Simulation summary

crystal & symmetry & case & theory & remark & substitution energy E$_{sub}$ [eV] \\
\hline
As$_2$In$_7$P$_5$ & I$\bar{4}$m2 & Mg-for-In substitution ($\mathrm{Mg_{In}}$) (site 2 of 4), 1/14 substitution & DFT (PBEsol) & doubtful & 0.15 \\